{"formula": "BaCaAgF7", "sg": "P21/c", "xc": "r²SCAN", "electron effective mass m* parallel to the reciprocal axis a* [mₑ]": 12}
{"formula": "K2Ca3Si3O10", "sg": "P-1", "xc": "r²SCAN", "electron effective mass m_e* at 9° to [110] [mₑ]": 0.51, "electron effective mass m_e* at 27° to [1−10] [mₑ]": 0.52, "effective electron mass at 10° to the c direction [mₑ]": 0.57}
{"formula": "Fe10O11", "sg": "P-1", "xc": "r2SCAN+U", "electron effective mass m_e* at 2° to [10−1] [mₑ]": 37}
{"formula": "Li2PdP2O7", "sg": "Imma", "xc": "r²SCAN", "m_e* along c [mₑ]": 2.9, "m_e*[100] [mₑ]": 3.4}
{"formula": "YBiCl6", "sg": "C2", "xc": "r2SCAN+rVV10", "effective mass of electrons along the crystallographic b axis [mₑ]": 4.8, "conduction-band effective mass at 6° from the a axis [mₑ]": 5.5, "effective electron mass at 6° to the ab-plane normal [mₑ]": 12}
{"formula": "La3MnAlS7", "sg": "P6_3", "xc": "r²SCAN", "m_n* parallel to the (001) plane [mₑ]": 15, "m_e* along c [mₑ]": 2.7}
{"formula": "KCdAs", "sg": "P4/nmm", "xc": "r2SCAN+rVV10", "m_n* parallel to the (001) plane [mₑ]": 0.10, "m_e* along c [mₑ]": 0.16}
{"formula": "Sr5PbO6", "sg": "C2/m", "xc": "r²SCAN", "conduction-band effective mass along the [101] axis [mₑ]": 0.91, "conduction-band effective mass along the [10−1] axis [mₑ]": 0.97, "effective mass of electrons along the crystallographic b axis [mₑ]": 1.0}
{"formula": "SmTbO2Te", "sg": "I4mm", "xc": "r²SCAN", "m_n* parallel to the (001) plane [mₑ]": 1.6}
{"formula": "NaLi2TlF6", "sg": "R3", "xc": "r²SCAN", "m_n* parallel to the (001) plane [mₑ]": 0.79, "m_e* along c [mₑ]": 0.77}
{"formula": "C10H8MnN6O4S2", "sg": "P-1", "xc": "r2SCAN+rVV10", "electron effective mass m_e* at 17° to [1−1−1] [mₑ]": 1.9, "electron effective mass m_e* (22° off the b-axis) [mₑ]": 2.7, "electron effective mass m_e* at 15° to [101] [mₑ]": 7.3}
{"formula": "BaSr2Eu2Cl10", "sg": "I4/mmm", "xc": "r2SCAN+rVV10", "m_n* parallel to the (001) plane [mₑ]": 0.78}
{"formula": "Cs2PdBrCl5", "sg": "I4mm", "xc": "r2SCAN+rVV10", "m_n* parallel to the (001) plane [mₑ]": 0.95, "m_e* along c [mₑ]": 0.65}
{"formula": "C14H17NO2", "sg": "P2_1", "xc": "r2SCAN+rVV10", "effective mass of electrons along the crystallographic b axis [mₑ]": 7.9, "m_e*[100] [mₑ]": 12, "out-of-plane (⊥ ab) electron effective mass m* [mₑ]": 50}
{"formula": "NpP2O6F2", "sg": "C2/m", "xc": "r2SCAN+rVV10", "effective mass of electrons along the crystallographic b axis [mₑ]": 3.3, "m_e*[100] [mₑ]": 6.5}
{"formula": "C6H7CdI2NO", "sg": "P-1", "xc": "r2SCAN+rVV10", "electron effective mass m_e* at 15° to [1−1−1] [mₑ]": 2.7, "conduction-band effective mass 22° off the bc-plane normal [mₑ]": 3.1, "electron effective mass m_e* at 8° to [01−1] [mₑ]": 13}
{"formula": "IrF5", "sg": "C2/c", "xc": "r2SCAN+rVV10", "m_e* along c [mₑ]": 9.8}
{"formula": "Cs3Rb2Cl3F2", "sg": "I4/mmm", "xc": "r2SCAN+rVV10", "m_n* parallel to the (001) plane [mₑ]": 0.44, "m_e* along c [mₑ]": 0.59}
{"formula": "Rb2SrPa2O7", "sg": "I4/mmm", "xc": "r²SCAN", "m_n* parallel to the (001) plane [mₑ]": 14}
{"formula": "Mn2(SO3)(OH)2", "sg": "Pnma", "xc": "r2SCAN+U", "m_e*[100] [mₑ]": 1.5, "m_e* along c [mₑ]": 2.0, "effective mass of electrons along the crystallographic b axis [mₑ]": 2.1}
{"formula": "Bi4O7", "sg": "P-1", "xc": "r²SCAN", "effective electron mass at 11° to the c direction [mₑ]": 0.73, "conduction-band effective mass 33° off the bc-plane normal [mₑ]": 1.4, "electron effective mass m_e* (32° off the b-axis) [mₑ]": 3.0}
{"formula": "Ca3CdSe4", "sg": "P4/mmm", "xc": "r2SCAN+rVV10", "m_n* parallel to the (001) plane [mₑ]": 0.26, "m_e* along c [mₑ]": 0.23}
{"formula": "LiBa2Ge3", "sg": "Fddd", "xc": "r²SCAN", "effective mass of electrons along the crystallographic b axis [mₑ]": 1.1, "m_e*[100] [mₑ]": 2.0, "m_e* along c [mₑ]": 2.9}
{"formula": "Se", "sg": "P3_221", "xc": "r2SCAN+rVV10", "m_n* parallel to the (001) plane [mₑ]": 0.74, "m_e* along c [mₑ]": 0.28}
{"formula": "Cs2RbInP2", "sg": "Ibam", "xc": "r2SCAN+rVV10", "m_e*[100] [mₑ]": 0.19, "m_e* along c [mₑ]": 0.24, "effective mass of electrons along the crystallographic b axis [mₑ]": 0.26}
{"formula": "C13H11N3O2", "sg": "Cc", "xc": "r2SCAN+rVV10", "conduction-band effective mass at 4° from the a axis [mₑ]": 4.5, "effective mass of electrons along the crystallographic b axis [mₑ]": 9.8, "effective electron mass at 4° to the ab-plane normal [mₑ]": 29}
{"formula": "PbThTe3", "sg": "P21/m", "xc": "r2SCAN+rVV10", "effective mass of electrons along the crystallographic b axis [mₑ]": 0.75, "conduction-band effective mass at 7° from the a axis [mₑ]": 1.3, "effective electron mass at 7° to the ab-plane normal [mₑ]": 2.2}
{"formula": "CaScH5", "sg": "C2/c", "xc": "r²SCAN", "electron effective mass m_e* at 10° to [10−1] [mₑ]": 0.84, "electron effective mass m_e* at 5° to [101] [mₑ]": 2.5, "effective mass of electrons along the crystallographic b axis [mₑ]": 6.6}
{"formula": "BiZrNbO6", "sg": "P-31c", "xc": "r²SCAN", "m_n* parallel to the (001) plane [mₑ]": 1.1, "m_e* along c [mₑ]": 0.65}
{"formula": "BaMg2Hf2O7", "sg": "I4/mmm", "xc": "r²SCAN", "m_n* parallel to the (001) plane [mₑ]": 0.39, "m_e* along c [mₑ]": 6.3}
{"formula": "KLi2SbI6", "sg": "R-3", "xc": "r2SCAN+rVV10", "m_n* parallel to the (001) plane [mₑ]": 4.0, "m_e* along c [mₑ]": 4.3}
{"formula": "C4H6N2O7SSr", "sg": "P-1", "xc": "r2SCAN+rVV10", "electron effective mass m_e* at 15° to [111] [mₑ]": 17}